Relaxed structures from a DFT study of Zr(NEtMe)4 adsorbed on hydroxylated rutile SnO2(110), with 4.7 terminal OH and 4.7 bridging OH per nm²

They can include metastable forms and reference structures, such as a clean host or a free molecule. Learned potentials proposed many of the starting structures, and made any amorphous part.

A slab (C12H64N4O144Sn64Zr), relaxed in r2SCAN+rVV10 with the first 120 atoms held:
289
Lattice="14.4465 0 0 -6.2327 11.8843 0 0 0 39" pbc="T T F"
H 0.838 0.036 5
H 3.671 1.522 5
H 6.503 3.007 5
H 9.336 4.493 5
H -2.278 5.978 5
H 0.554 7.464 5
H 3.387 8.949 5
H 6.22 10.435 5
O 3.061 0.913 5.441
O 5.893 2.398 5.441
O 8.726 3.884 5.441
O 11.559 5.369 5.441
O -0.056 6.855 5.441
O 2.777 8.341 5.441
O 5.61 9.826 5.441
O 8.442 11.312 5.441
H 6.735 0.909 5.69
H 9.567 2.395 5.69
H 12.4 3.88 5.69
H 0.786 5.366 5.69
H 3.618 6.851 5.69
H 6.451 8.337 5.69
H 9.283 9.822 5.69
H -2.331 11.308 5.69
O 7.166 0.102 6.104
O 9.998 1.588 6.104
O 12.831 3.073 6.104
O 1.217 4.559 6.104
O 4.049 6.045 6.104
O 6.882 7.53 6.104
O 9.714 9.016 6.104
O -1.9 10.501 6.104
O 12.438 0.378 7.237
O 0.824 1.863 7.237
O 3.657 3.349 7.237
O 6.489 4.834 7.237
O 9.322 6.32 7.237
O -2.292 7.805 7.237
O 0.54 9.291 7.237
O 3.373 10.776 7.237
Sn 2.862 1.425 7.388
Sn 5.695 2.911 7.388
Sn 8.527 4.396 7.388
Sn 11.36 5.882 7.388
Sn -0.254 7.367 7.388
Sn 2.579 8.853 7.388
Sn 5.411 10.338 7.388
Sn -6.203 11.824 7.388
Sn 8.659 0.7 7.462
Sn 11.492 2.186 7.462
Sn -0.122 3.671 7.462
Sn 2.71 5.157 7.462
Sn 5.543 6.643 7.462
Sn 8.376 8.128 7.462
Sn -3.239 9.614 7.462
Sn -0.406 11.099 7.462
O 4.888 1.021 7.633
O 7.72 2.507 7.633
O 10.553 3.992 7.633
O -1.061 5.478 7.633
O 1.771 6.963 7.633
O 4.604 8.449 7.633
O 7.436 9.934 7.633
O -4.178 11.42 7.633
O 10.134 1.334 8.742
O 12.967 2.819 8.742
O 1.353 4.305 8.742
O 4.185 5.79 8.742
O 7.018 7.276 8.742
O -4.596 8.761 8.742
O -1.764 10.247 8.742
O 1.069 11.732 8.742
O -0.041 0.077 9.446
O 2.792 1.563 9.446
O 5.624 3.049 9.446
O 8.457 4.534 9.446
O -3.157 6.02 9.446
O -0.325 7.505 9.446
O 2.508 8.991 9.446
O 5.34 10.476 9.446
O 5.207 0.401 10.71
Sn 1.419 0.737 10.744
O 8.039 1.887 10.71
Sn 4.252 2.223 10.744
O 10.872 3.372 10.71
Sn 7.084 3.708 10.744
O -0.742 4.858 10.71
Sn 9.917 5.194 10.744
O 2.09 6.343 10.71
Sn -1.697 6.679 10.744
O 4.923 7.829 10.71
Sn 1.135 8.165 10.744
O 7.755 9.314 10.71
Sn 3.968 9.65 10.744
O -3.859 10.8 10.71
Sn 6.8 11.136 10.744
Sn 10.062 1.473 10.799
Sn -1.552 2.958 10.799
Sn 1.28 4.444 10.799
Sn 4.113 5.929 10.799
Sn 6.946 7.415 10.799
Sn -4.668 8.9 10.799
Sn -1.836 10.386 10.799
Sn 0.997 11.871 10.799
O 12.08 1.068 10.854
O 0.466 2.554 10.854
O 3.299 4.039 10.854
O 6.131 5.525 10.854
O 8.964 7.01 10.854
O -2.65 8.496 10.854
O 0.182 9.981 10.854
O 3.015 11.467 10.854
O 2.861 1.431 12.051
O 5.694 2.916 12.051
O 8.526 4.402 12.051
O -3.088 5.887 12.051
O -0.255 7.373 12.051
O 2.577 8.858 12.051
O 5.41 10.344 12.051
O -6.204 11.829 12.051
O 10.018 1.548 12.849
O -1.593 3.036 12.846
O 1.24 4.521 12.847
O 4.072 6.007 12.847
O 6.903 7.492 12.846
O -4.708 8.979 12.844
O -1.872 10.465 12.848
O 7.19 0.064 12.851
O 12.417 0.427 14.042
O 0.805 1.912 14.045
O 3.636 3.397 14.044
O 6.467 4.882 14.045
O 9.3 6.368 14.042
O -2.312 7.855 14.044
O 0.52 9.339 14.047
O 3.35 10.823 14.047
Sn -0.012 0.023 14.095
Sn 2.822 1.507 14.096
Sn 5.653 2.992 14.098
Sn 8.486 4.477 14.094
Sn -3.128 5.965 14.094
Sn -0.295 7.449 14.097
Sn 8.347 8.184 14.147
Sn 2.537 8.934 14.096
Sn -3.265 9.672 14.149
Sn 5.369 10.421 14.093
Sn 8.628 0.755 14.162
O 4.845 1.093 14.195
Sn 11.462 2.243 14.152
O 7.676 2.578 14.194
Sn -0.15 3.728 14.152
O 10.509 4.065 14.188
Sn 2.682 5.213 14.152
O -1.105 5.55 14.191
Sn 5.514 6.699 14.152
O 1.728 7.035 14.192
O 4.56 8.521 14.192
O 7.393 10.007 14.19
Sn -0.429 11.158 14.159
O -4.221 11.492 14.187
O 9.809 8.838 15.443
O 10.092 1.412 15.455
O -1.52 2.898 15.451
O 1.311 4.387 15.453
O 4.143 5.87 15.453
O 6.976 7.358 15.451
O -1.804 10.332 15.453
O 1.026 11.814 15.472
O 5.299 10.559 16.149
O -0.087 0.166 16.152
O 2.755 1.644 16.156
O 5.582 3.126 16.16
O 8.413 4.616 16.151
O -3.198 6.104 16.151
O -0.365 7.587 16.157
O 2.461 9.074 16.157
O 10.831 3.444 17.245
O -3.914 10.869 17.235
O 5.171 0.469 17.302
O 7.997 1.953 17.28
O -0.785 4.927 17.269
O 2.049 6.412 17.273
O 4.88 7.894 17.263
O 7.714 9.383 17.27
Sn 1.391 0.794 17.43
Sn 4.224 2.275 17.441
Sn 7.06 3.762 17.432
Sn 9.892 5.251 17.425
Sn -1.725 6.734 17.433
Sn 1.107 8.219 17.437
Sn 3.944 9.702 17.424
Sn 6.774 11.193 17.426
Sn 7.19 0.061 17.546
Sn 10.021 1.553 17.509
Sn 12.851 3.038 17.507
Sn 1.24 4.522 17.509
Sn 4.074 6.005 17.507
Sn 6.907 7.492 17.506
Sn -4.709 8.979 17.495
Sn -1.883 10.465 17.504
O 12.056 1.113 17.669
O 0.443 2.601 17.665
O 3.278 4.085 17.67
O 6.111 5.569 17.667
O 8.944 7.06 17.662
O -2.673 8.539 17.651
O 0.156 10.024 17.688
O 3.002 11.511 17.684
O 2.881 1.384 18.796
O 5.72 2.875 18.798
O 8.559 4.369 18.787
O -3.064 5.846 18.792
O -0.23 7.326 18.797
O 2.609 8.812 18.793
O 5.447 10.287 18.777
O -6.182 11.79 18.792
H 3.306 0.558 19.191
H 6.16 2.076 19.215
H 9.02 3.559 19.175
H -2.632 5.035 19.2
H 0.201 6.516 19.205
H 3.043 8 19.197
H 5.879 9.476 19.187
H -5.749 10.985 19.202
O 9.866 2.136 19.442
O -2.192 10.944 19.441
O 7.056 0.595 19.499
O -1.81 3.546 19.459
O 1.041 5.031 19.462
O 3.879 6.523 19.462
O 6.694 7.997 19.459
O -4.88 9.5 19.451
H -2.897 10.369 19.78
H 11.987 2.957 19.872
H 0.428 4.422 19.897
H 3.26 5.918 19.896
H 6.063 7.393 19.877
H 8.984 8.88 19.911
H 9.205 1.646 19.959
H 6.529 0.013 20.099
H 3.256 11.259 20.546
H -0.325 9.382 20.662
H 7.26 3.683 20.883
H 1.387 9.69 20.959
H 3.998 9.767 21.091
H 4.917 11.288 21.141
C 3.928 10.841 21.314
C 0.394 9.726 21.416
H 9.617 3.816 21.468
H 6.257 2.446 21.637
H 4.342 1.117 21.655
C 7.121 3.097 21.802
H -1.944 10.52 21.827
H 10.988 1.756 21.897
N 0.068 11.075 21.868
N 8.303 2.326 22.14
H 0.378 8.995 22.242
C 9.444 3.195 22.362
C -1.262 11.1 22.459
Zr 7.954 0.338 22.607
C 4.421 0.619 22.626
H 6.856 3.808 22.6
N 3.433 11.117 22.645
C 10.716 2.442 22.702
H 11.54 3.143 22.85
H 4.896 8.737 22.93
H 3.425 0.59 23.071
H 9.206 3.904 23.174
H 5.055 1.224 23.282
H -1.252 10.59 23.439
H 10.6 1.855 23.617
H 5.32 11.133 23.551
C 4.321 10.691 23.707
C 4.459 9.175 23.828
H 3.481 8.716 23.988
H 1.038 10.347 24.541
N 7.524 0.549 24.585
H 3.941 11.098 24.649
H 5.105 8.916 24.67
H 7.439 2.603 24.803
C 1.011 11.178 25.258
C 7.432 1.715 25.441
H 0.013 11.179 25.72
H 6.465 1.71 25.971
H 9.528 1.863 25.953
H 1.743 10.941 26.041
C 8.563 1.827 26.461
H 8.571 0.98 27.149
H 8.453 2.736 27.056

A slab (C12H64N4O144Sn64Zr), relaxed in r2SCAN+rVV10 with the first 120 atoms held:
289
Lattice="14.4465 0 0 -6.2327 11.8843 0 0 0 39" pbc="T T F"
H 0.838 0.036 5
H 3.671 1.522 5
H 6.503 3.007 5
H 9.336 4.493 5
H -2.278 5.978 5
H 0.554 7.464 5
H 3.387 8.949 5
H 6.22 10.435 5
O 3.061 0.913 5.441
O 5.893 2.398 5.441
O 8.726 3.884 5.441
O 11.559 5.369 5.441
O -0.056 6.855 5.441
O 2.777 8.341 5.441
O 5.61 9.826 5.441
O 8.442 11.312 5.441
H 6.735 0.909 5.69
H 9.567 2.395 5.69
H 12.4 3.88 5.69
H 0.786 5.366 5.69
H 3.618 6.851 5.69
H 6.451 8.337 5.69
H 9.283 9.822 5.69
H -2.331 11.308 5.69
O 7.166 0.102 6.104
O 9.998 1.588 6.104
O 12.831 3.073 6.104
O 1.217 4.559 6.104
O 4.049 6.045 6.104
O 6.882 7.53 6.104
O 9.714 9.016 6.104
O -1.9 10.501 6.104
O 12.438 0.378 7.237
O 0.824 1.863 7.237
O 3.657 3.349 7.237
O 6.489 4.834 7.237
O 9.322 6.32 7.237
O -2.292 7.805 7.237
O 0.54 9.291 7.237
O 3.373 10.776 7.237
Sn 2.862 1.425 7.388
Sn 5.695 2.911 7.388
Sn 8.527 4.396 7.388
Sn 11.36 5.882 7.388
Sn -0.254 7.367 7.388
Sn 2.579 8.853 7.388
Sn 5.411 10.338 7.388
Sn -6.203 11.824 7.388
Sn 8.659 0.7 7.462
Sn 11.492 2.186 7.462
Sn -0.122 3.671 7.462
Sn 2.71 5.157 7.462
Sn 5.543 6.643 7.462
Sn 8.376 8.128 7.462
Sn -3.239 9.614 7.462
Sn -0.406 11.099 7.462
O 4.888 1.021 7.633
O 7.72 2.507 7.633
O 10.553 3.992 7.633
O -1.061 5.478 7.633
O 1.771 6.963 7.633
O 4.604 8.449 7.633
O 7.436 9.934 7.633
O -4.178 11.42 7.633
O 10.134 1.334 8.742
O 12.967 2.819 8.742
O 1.353 4.305 8.742
O 4.185 5.79 8.742
O 7.018 7.276 8.742
O -4.596 8.761 8.742
O -1.764 10.247 8.742
O 1.069 11.732 8.742
O -0.041 0.077 9.446
O 2.792 1.563 9.446
O 5.624 3.049 9.446
O 8.457 4.534 9.446
O -3.157 6.02 9.446
O -0.325 7.505 9.446
O 2.508 8.991 9.446
O 5.34 10.476 9.446
O 5.207 0.401 10.71
Sn 1.419 0.737 10.744
O 8.039 1.887 10.71
Sn 4.252 2.223 10.744
O 10.872 3.372 10.71
Sn 7.084 3.708 10.744
O -0.742 4.858 10.71
Sn 9.917 5.194 10.744
O 2.09 6.343 10.71
Sn -1.697 6.679 10.744
O 4.923 7.829 10.71
Sn 1.135 8.165 10.744
O 7.755 9.314 10.71
Sn 3.968 9.65 10.744
O -3.859 10.8 10.71
Sn 6.8 11.136 10.744
Sn 10.062 1.473 10.799
Sn -1.552 2.958 10.799
Sn 1.28 4.444 10.799
Sn 4.113 5.929 10.799
Sn 6.946 7.415 10.799
Sn -4.668 8.9 10.799
Sn -1.836 10.386 10.799
Sn 0.997 11.871 10.799
O 12.08 1.068 10.854
O 0.466 2.554 10.854
O 3.299 4.039 10.854
O 6.131 5.525 10.854
O 8.964 7.01 10.854
O -2.65 8.496 10.854
O 0.182 9.981 10.854
O 3.015 11.467 10.854
O 2.861 1.431 12.051
O 5.694 2.916 12.051
O 8.526 4.402 12.051
O -3.088 5.887 12.051
O -0.255 7.373 12.051
O 2.577 8.858 12.051
O 5.41 10.344 12.051
O -6.204 11.829 12.051
O 7.185 0.069 12.843
O 10.021 1.557 12.842
O 12.852 3.034 12.842
O 1.25 4.517 12.845
O 4.079 5.998 12.85
O 9.734 8.973 12.845
O -1.88 10.467 12.842
O 6.908 7.483 12.85
O 0.801 1.912 14.04
O 6.468 4.881 14.046
O 9.3 6.369 14.05
O 0.517 9.34 14.031
O 3.351 10.828 14.024
Sn 14.43 0.021 14.091
O 12.41 0.422 14.056
Sn 8.631 0.755 14.147
Sn 2.82 1.505 14.093
Sn 11.463 2.244 14.15
Sn 5.655 2.99 14.097
O 3.637 3.397 14.051
Sn -0.149 3.73 14.139
Sn 8.486 4.478 14.095
Sn -3.126 5.968 14.094
Sn -0.286 7.45 14.107
O -2.306 7.855 14.053
Sn 2.539 8.933 14.097
Sn -3.269 9.67 14.144
Sn 5.361 10.413 14.108
O 4.844 1.093 14.19
O 7.678 2.579 14.188
O 10.51 4.068 14.19
Sn 2.694 5.217 14.16
O -1.103 5.551 14.188
Sn 5.512 6.695 14.161
O 1.732 7.028 14.175
Sn 8.341 8.184 14.157
O 4.564 8.514 14.173
O 7.388 10.005 14.189
Sn -0.433 11.154 14.15
O -4.227 11.49 14.184
O 10.089 1.425 15.442
O -1.518 2.908 15.445
O 1.306 4.396 15.441
O -4.635 8.835 15.445
O -1.815 10.335 15.441
O 1.025 11.818 15.447
O 4.146 5.882 15.483
O 6.964 7.353 15.465
O 14.352 0.162 16.143
O 2.744 1.636 16.145
O -3.187 6.102 16.15
O 2.484 9.049 16.124
O 5.585 3.139 16.156
O 8.409 4.622 16.153
O -0.319 7.578 16.173
O 5.266 10.508 16.172
O 7.713 9.385 17.217
O 5.165 0.477 17.268
O 7.99 1.956 17.27
O 10.836 3.442 17.259
O -0.778 4.927 17.28
O 2.077 6.397 17.344
O -3.906 10.866 17.255
Sn 1.382 0.783 17.418
Sn 4.225 2.268 17.421
Sn 7.061 3.759 17.435
Sn 9.9 5.248 17.419
Sn -1.711 6.747 17.421
O 4.879 7.861 17.402
Sn 6.753 11.182 17.408
Sn 7.195 0.053 17.508
Sn 10.021 1.556 17.494
Sn -1.589 3.034 17.502
Sn 1.241 4.514 17.478
Sn 6.911 7.499 17.52
Sn 1.153 8.247 17.486
Sn 9.734 8.978 17.498
Sn 3.89 9.682 17.504
Sn -1.883 10.47 17.495
O 12.057 1.116 17.646
O 3.273 4.062 17.628
Sn 4.079 5.991 17.571
O 0.127 10.04 17.636
O 2.999 11.545 17.649
O 0.448 2.598 17.66
O 6.121 5.569 17.742
O 8.946 7.047 17.66
O -2.675 8.545 17.66
O 2.875 1.368 18.773
O 5.717 2.873 18.797
O 8.584 4.327 18.775
O -3.056 5.849 18.784
O -0.243 7.323 18.805
O 2.544 8.902 18.766
O 5.45 10.322 18.8
O 8.256 11.784 18.775
H 3.307 0.557 19.183
H 6.147 2.06 19.198
H 9.022 3.509 19.172
H -2.626 5.043 19.194
H 0.182 6.499 19.173
H 5.913 9.52 19.188
H -5.754 10.972 19.176
O 6.844 8.138 19.444
O -4.956 9.472 19.447
O 6.983 0.564 19.466
O 9.818 2.06 19.458
O -1.787 3.528 19.459
O 1.076 5.013 19.45
O -2.093 10.976 19.456
H 2.881 5.68 19.712
O 3.799 6.022 19.659
H 8.752 8.928 19.774
H 9.173 1.463 19.864
H 12.033 2.922 19.88
H 0.513 4.379 19.916
H -2.711 10.367 19.884
H 0.108 11.85 19.875
H 6.529 7.504 20.127
H 3.091 3.657 20.182
H 2.909 8.172 20.415
H 7.942 5.889 20.477
H 6.641 4.758 20.79
H 3.924 2.344 20.983
H 0.672 7.038 21.047
H 3.53 10.256 21.031
H 4.978 9.246 21.077
H 1.458 2.106 21.169
C 3.303 3.235 21.162
C 7.291 5.5 21.27
N 3.173 8.197 21.416
C 4.004 9.41 21.538
C 1.991 2.807 21.816
N 6.448 6.599 21.765
H 1.405 9.266 21.845
H 8.686 3.975 21.862
N 4.069 4.191 21.938
Zr 4.416 6.207 21.858
H 8.142 7.849 21.858
H 1.349 3.675 21.987
C 1.025 7.158 22.068
C 1.927 8.365 22.194
C 8.165 4.82 22.317
H 1.537 6.238 22.371
C 7.232 7.629 22.432
H 6.669 8.562 22.506
H 5.535 2.815 22.586
H 4.144 9.66 22.589
H 8.923 5.5 22.709
H 0.15 7.267 22.711
H 2.154 2.317 22.778
C 4.822 3.544 22.999
H 7.574 4.446 23.155
H 2.212 8.524 23.236
H 7.538 7.338 23.443
H 5.388 4.277 23.58
H 4.173 3.013 23.71
N 3.967 6.523 23.866
H 5.12 8.282 23.959
H 2.642 4.939 24.05
C 4.485 7.664 24.595
C 2.999 5.776 24.656
H 2.118 6.41 24.865
H 3.679 8.31 24.985
H 5.102 7.369 25.453
H 4.441 4.66 25.833
C 3.53 5.241 25.985
H 2.784 4.591 26.447
H 3.749 6.041 26.693

A slab (C12H64N4O144Sn64Zr), relaxed in r2SCAN+rVV10 with the first 120 atoms held:
289
Lattice="14.4465 0 0 -6.2327 11.8843 0 0 0 39" pbc="T T F"
H 0.838 0.036 5
H 3.671 1.522 5
H 6.503 3.007 5
H 9.336 4.493 5
H -2.278 5.978 5
H 0.554 7.464 5
H 3.387 8.949 5
H 6.22 10.435 5
O 3.061 0.913 5.441
O 5.893 2.398 5.441
O 8.726 3.884 5.441
O 11.559 5.369 5.441
O -0.056 6.855 5.441
O 2.777 8.341 5.441
O 5.61 9.826 5.441
O 8.442 11.312 5.441
H 6.735 0.909 5.69
H 9.567 2.395 5.69
H 12.4 3.88 5.69
H 0.786 5.366 5.69
H 3.618 6.851 5.69
H 6.451 8.337 5.69
H 9.283 9.822 5.69
H -2.331 11.308 5.69
O 7.166 0.102 6.104
O 9.998 1.588 6.104
O 12.831 3.073 6.104
O 1.217 4.559 6.104
O 4.049 6.045 6.104
O 6.882 7.53 6.104
O 9.714 9.016 6.104
O -1.9 10.501 6.104
O 12.438 0.378 7.237
O 0.824 1.863 7.237
O 3.657 3.349 7.237
O 6.489 4.834 7.237
O 9.322 6.32 7.237
O -2.292 7.805 7.237
O 0.54 9.291 7.237
O 3.373 10.776 7.237
Sn 2.862 1.425 7.388
Sn 5.695 2.911 7.388
Sn 8.527 4.396 7.388
Sn 11.36 5.882 7.388
Sn -0.254 7.367 7.388
Sn 2.579 8.853 7.388
Sn 5.411 10.338 7.388
Sn -6.203 11.824 7.388
Sn 8.659 0.7 7.462
Sn 11.492 2.186 7.462
Sn -0.122 3.671 7.462
Sn 2.71 5.157 7.462
Sn 5.543 6.643 7.462
Sn 8.376 8.128 7.462
Sn -3.239 9.614 7.462
Sn -0.406 11.099 7.462
O 4.888 1.021 7.633
O 7.72 2.507 7.633
O 10.553 3.992 7.633
O -1.061 5.478 7.633
O 1.771 6.963 7.633
O 4.604 8.449 7.633
O 7.436 9.934 7.633
O -4.178 11.42 7.633
O 10.134 1.334 8.742
O 12.967 2.819 8.742
O 1.353 4.305 8.742
O 4.185 5.79 8.742
O 7.018 7.276 8.742
O -4.596 8.761 8.742
O -1.764 10.247 8.742
O 1.069 11.732 8.742
O -0.041 0.077 9.446
O 2.792 1.563 9.446
O 5.624 3.049 9.446
O 8.457 4.534 9.446
O -3.157 6.02 9.446
O -0.325 7.505 9.446
O 2.508 8.991 9.446
O 5.34 10.476 9.446
O 5.207 0.401 10.71
Sn 1.419 0.737 10.744
O 8.039 1.887 10.71
Sn 4.252 2.223 10.744
O 10.872 3.372 10.71
Sn 7.084 3.708 10.744
O -0.742 4.858 10.71
Sn 9.917 5.194 10.744
O 2.09 6.343 10.71
Sn -1.697 6.679 10.744
O 4.923 7.829 10.71
Sn 1.135 8.165 10.744
O 7.755 9.314 10.71
Sn 3.968 9.65 10.744
O -3.859 10.8 10.71
Sn 6.8 11.136 10.744
Sn 10.062 1.473 10.799
Sn -1.552 2.958 10.799
Sn 1.28 4.444 10.799
Sn 4.113 5.929 10.799
Sn 6.946 7.415 10.799
Sn -4.668 8.9 10.799
Sn -1.836 10.386 10.799
Sn 0.997 11.871 10.799
O 12.08 1.068 10.854
O 0.466 2.554 10.854
O 3.299 4.039 10.854
O 6.131 5.525 10.854
O 8.964 7.01 10.854
O -2.65 8.496 10.854
O 0.182 9.981 10.854
O 3.015 11.467 10.854
O 2.861 1.431 12.051
O 5.694 2.916 12.051
O 8.526 4.402 12.051
O -3.088 5.887 12.051
O -0.255 7.373 12.051
O 2.577 8.858 12.051
O 5.41 10.344 12.051
O -6.204 11.829 12.051
O 12.85 3.031 12.85
O 1.242 4.52 12.848
O 4.072 6.007 12.848
O 6.908 7.492 12.849
O 9.736 8.977 12.848
O 7.191 0.065 12.855
O 10.02 1.549 12.856
O -1.871 10.468 12.851
O 6.467 4.881 14.049
O -2.313 7.858 14.044
O 3.352 10.825 14.05
Sn 14.433 0.022 14.096
O 12.413 0.426 14.058
Sn 2.821 1.504 14.093
O 0.805 1.91 14.05
Sn 5.656 2.992 14.096
O 3.638 3.395 14.059
Sn -0.152 3.726 14.147
Sn 8.486 4.476 14.092
Sn -3.127 5.965 14.091
O 9.3 6.368 14.055
Sn 5.517 6.7 14.149
Sn -0.296 7.449 14.09
Sn 2.539 8.935 14.091
O 0.52 9.341 14.055
Sn -3.267 9.672 14.145
Sn 5.369 10.42 14.096
Sn 8.629 0.754 14.162
O 4.846 1.094 14.207
Sn 11.458 2.243 14.165
O 7.676 2.577 14.205
O 10.509 4.065 14.192
Sn 2.682 5.213 14.152
O -1.105 5.55 14.191
O 1.728 7.036 14.199
Sn 8.348 8.186 14.156
O 4.562 8.521 14.196
O 7.391 10.007 14.199
Sn -0.426 11.159 14.159
O -4.222 11.491 14.194
O 10.074 1.415 15.477
O -1.515 2.895 15.454
O 1.311 4.38 15.451
O 4.148 5.869 15.453
O 6.975 7.356 15.457
O -4.637 8.852 15.457
O -1.808 10.34 15.454
O 1.026 11.825 15.485
O -3.196 6.113 16.149
O -0.082 0.155 16.161
O 2.754 1.629 16.159
O 5.597 3.12 16.169
O 8.413 4.599 16.152
O -0.374 7.587 16.15
O 2.469 9.087 16.151
O 5.291 10.563 16.164
O 10.832 3.447 17.218
O 5.182 0.473 17.332
O -0.78 4.928 17.272
O 2.049 6.406 17.256
O 4.883 7.895 17.278
O 7.71 9.386 17.28
O -3.897 10.873 17.291
Sn 1.385 0.793 17.438
O 7.975 1.933 17.4
Sn 4.22 2.279 17.422
Sn 7.064 3.771 17.442
Sn 9.896 5.253 17.416
Sn -1.726 6.732 17.434
Sn 1.11 8.21 17.407
Sn 3.944 9.704 17.436
Sn 6.772 11.192 17.44
Sn 10.026 1.558 17.535
Sn 12.85 3.041 17.506
Sn 1.24 4.519 17.502
Sn 4.075 6.005 17.501
Sn 6.908 7.494 17.51
Sn -4.71 8.98 17.512
Sn -1.877 10.454 17.494
Sn 7.196 0.038 17.557
O 12.06 1.112 17.67
O 0.444 2.601 17.677
O 3.28 4.082 17.663
O 6.11 5.569 17.682
O 8.944 7.058 17.658
O -2.67 8.542 17.672
O 0.16 10.013 17.662
O 2.991 11.515 17.742
O 2.882 1.401 18.8
O 5.7 2.897 18.816
O 8.57 4.37 18.78
O -3.062 5.842 18.79
O -0.226 7.328 18.787
O 2.608 8.789 18.764
O 5.433 10.302 18.809
O -6.178 11.786 18.805
H 3.31 0.597 19.206
H 6.111 2.103 19.228
H 9.054 3.558 19.157
H -2.627 5.025 19.19
H 0.205 6.518 19.194
H 3.041 7.969 19.157
H 5.865 9.492 19.213
H -5.746 10.977 19.211
O 9.943 2.212 19.441
O -1.835 3.54 19.455
O 1.061 5.039 19.459
O 3.842 6.503 19.459
O 6.708 7.997 19.468
O -4.906 9.478 19.468
O -2.034 10.961 19.455
O 6.823 0.332 19.616
H -0.284 11.782 19.732
H 11.901 2.978 19.809
H 0.461 4.427 19.907
H 3.19 5.907 19.857
H 6.094 7.385 19.898
H 8.913 8.874 19.891
H -2.607 10.338 19.924
H 9.401 1.753 20.135
H 1.152 8.436 20.597
H 4.989 1.911 21.061
H 3.406 8.548 21.139
H 6.896 2.825 21.218
H 8.379 3.772 21.179
H -0.013 9.497 21.333
H 11.034 0.494 21.443
H 3.577 0.925 21.441
H 4.065 10.154 21.437
C 0.948 8.991 21.519
C 7.851 2.982 21.726
N 1.985 9.995 21.71
C 4.532 1.298 21.84
N 8.632 1.753 21.79
C 3.32 9.434 21.777
Zr 1.227 11.881 21.943
H 10.396 2.859 21.997
N 5.394 0.211 22.233
H -2.316 10.606 22.268
C 10.814 0.805 22.468
C 9.892 2.007 22.48
H -0.012 7.293 22.453
H 4.287 1.975 22.672
H 7.633 3.384 22.727
C 0.792 8 22.669
H 1.71 7.426 22.812
H 3.603 9.115 22.791
C -1.554 11.047 22.936
H 11.76 1.042 22.957
H 4.136 11.848 23.006
H -0.851 10.246 23.184
H 9.695 2.318 23.518
H 0.564 8.51 23.607
H 3.222 0.353 24.037
H 6.925 1.899 24.134
N 1.527 11.861 24.061
C -2.235 11.495 24.228
H 2.512 10.06 24.276
H -2.706 10.64 24.717
C 7.384 1.162 24.795
H 4.728 0.042 24.913
C 2.147 10.868 24.909
H 8.255 1.631 25.282
H 3.023 11.303 25.423
H 0.31 9.878 25.508
H 6.656 0.955 25.591
C 1.216 10.274 25.972
H 1.719 9.458 26.494
H 0.92 11.012 26.718
